First-principles data

compound	space group	system	method	remark	result
Cu2O(111) (clean surface)	-	C atom (in C13H17HfO; bonded to 3 H and C; one of 2 alike) of reacted Hf(MeCp)2Me(OMe) (split into C13H17HfO (on O) and CH3 (on Cu)), coverage 0.81 × 10¹⁴ cm⁻²	r2SCAN ΔSCF on r2SCAN+rVV10 geometries	not checked against measurements; another termination may be more stable; the surface is metastable, as it has a lower form; includes a rearrangement of the slab; other products may be lower	core-level C 1s binding-energy shift (relative to C bonded to 3 H and C in gaseous Hf(MeCp)2Me(OMe)) -0.33 eV; initial-state part of the C 1s shift (relative to C bonded to 3 H and C in gaseous Hf(MeCp)2Me(OMe)) 1.01 eV; final-state (screening) part of the C 1s shift (relative to C bonded to 3 H and C in gaseous Hf(MeCp)2Me(OMe)) -1.34 eV
o-HfO2	Pca21	yttrium at the hafnium position neighboring tantalum at the hafnium position (YHf–TaHf), charge +1, spin 1/2, about C1 symmetry, nucleus: Hf with 7 O at 2.05 to 2.21 Å, 2.15 Å from the atom with the most spin	PBEsol on HSE06 geometries	the electron may be partly the host's own; the isotropic part lacks core polarization	¹⁷⁷Hf Fermi contact hyperfine interaction -14.9 MHz; axial part (A∥ − A_iso)/2 of the ¹⁷⁷Hf hyperfine tensor 0.43 MHz
Q³ α-cristobalite SiO2(101) surface (4.9 SiOH nm⁻²)	-	band of the Si-O stretch of OH bonded to Si (mixed with the bend of OH bonded to Si; motion of the slab's own bonds; the lower in wavenumber of 2 such; one mode per cell) at the reacting site before the step Zr-O-H* + Hf(NMe2)4 → Zr-O-Hf(NMe2)3* + HNMe2 (earlier: ZrCl4 binds at O-H and loses Cl as HCl, then H2O replaces the grafted group's Cl with OH, releasing HCl (three times)), simulation cell of 1.6 nm²	PBEsol	not checked against measurements	IR band intensity per simulation cell (electric field along the surface normal) 20 km/mol
α-Al2O3	-	silicon at the aluminum position neighboring nitrogen at the oxygen position (SiAl–NO), charge -2, C1 symmetry, local vibrational mode: the only one, shared by the defect's N and Si	HSE06 at r2SCAN's lattice	its lab check passed, but had no case like this	mode frequency (harmonic) 1001 cm^-1
amorphous In-Ga-Zn-O (In:Ga:Zn = 5:1:6)	-	In atom (with a share of the trapped electrons; neighbours O at 2.07, 2.16, 2.24 and 2.38 Å; nearest metal In at 2.90 Å; 3.94 Å from the defect) at interstitial H (charge -1; as a hydroxyl; nearest metals Zn at 2.3 Å, Zn at 2.4 Å, Zn at 2.5 Å, In at 2.9 Å and Zn at 2.9 Å)	r2SCAN	not checked against measurements; a learned potential made the glass; it may ionize in a larger cell; metals trap two of the electrons, and in HSE06 such forms are almost never as stable as charge +1; includes a lasting rearrangement of the glass; without the cell's charged background, about 0.2 eV higher per unit of positive charge; with the core hole its sign may differ	In 1s binding energy shift in the initial-state approximation, relative to the In mean in the pristine film -0.14 eV; change in the atom's initial-state In 1s binding energy on introducing the defect -0.04 eV
CH3CHOH adsorbed on Mo(110) precovered with 1.1 PhMe per nm²	-	A = 1.75 nm²	r2SCAN+rVV10//rev-vdW-DF2	the same calculation in rev-vdW-DF2 missed its lab check on clean surfaces	E_form (ref. CH4(g), H2O(g), H2(g)) 1.12 eV
Pd2Si	P-62m	C trapped at a vacancy of Si, the lowest of the inequivalent Si sites, C next to 6 Pd	r2SCAN	-	QTAIM atomic charge q(C) -0.49 e; Bader atomic volume of carbon 9.3 Å^3
reaction Rh(hfac)(CO)2(g) + AlH3(N(CH3)3)(g) → Rh(s) + AlH2(hfac)(g) + N(CH3)3(g) + 2 CO(g) + 1/2 H2(g)	-	hfac: hexafluoroacetylacetonate	CCSD(T) with measured sublimation enthalpies	-	ΔH(298 K) of reaction -0.50 eV
bare θ-TaN(0001), ending in Ta	-	etch step CHF3(g) → CF (on 3 Ta) + F (on 1 Ta) + F (on 3 Ta) + H (on 1 Ta), where that H hasn't left its own atom, but only leans on the surface (CHF3 breaking its C-F bond), 0.89 nm² cell	r2SCAN+rVV10	a structure isn't fully relaxed; the surface is metastable, as it has a lower form	qTS(Ta) of the reacting atom (Bader) 0.89 e; qTS(C) of the reacting atom (Bader) 1.65 e; qTS(F) of the reacting atom (Bader) -0.71 e
ZnInGaO4	R3m	gold at the indium position (AuIn), ordered approximant, net defect charge +2 e, 1×10²⁶ defects/m³, e-ph scattering omitted	PBEsol (partly with r2SCAN force constants) + T-matrix and Boltzmann transport	the same calculation in r2SCAN missed its lab check on dopants that give free carriers; the defect's scattering is probably a little low; the change in the bonds probably reaches beyond the atoms calculated; the real, disordered material conducts heat much less well	c-axis lattice thermal conductivity κL at 300 K 14.4 W/mK
shorted metal-insulator-metal capacitor with WSi2(110) electrodes and a wurtzite AlN(0001) dielectric	-	8 cation planes thick, tetragonal WSi2 strained to fit the film, abrupt single-domain model, polarized from bottom to top, with one N vacancy in the outermost layer at the top interface, one per 75 Å², neutral cell, planes counted from the interface that the polarization points away from	r2SCAN+rVV10	not checked against measurements; an electrode reconstructed	cation ⟨q_Bader⟩ in cation layer 1 2.39 e; cation ⟨q_Bader⟩ in cation layer 2 2.40 e; cation ⟨q_Bader⟩ in cation layer 3 2.40 e; cation ⟨q_Bader⟩ in cation layer 4 2.40 e; cation ⟨q_Bader⟩ in cation layer 5 2.40 e; cation ⟨q_Bader⟩ in cation layer 6 2.40 e
cubic BN (F-43m) with a 6.25% Si fraction on the B sublattice (5.3×10²¹ cm⁻³)	-	periodically repeated neutral dopants, lattice constants fixed at the undoped r2SCAN values, no SOC	r2SCAN	not checked against measurements	relative band velocity at EF (doped/undoped, with the dopant-array band-folding correction) 1.03; Fermi-surface spectral weight of the unfolded band 95 %; Si character of the band at the Fermi surface 13 %; projected weight of the undoped band on the atom to be replaced, at the Fermi surface 4.1 %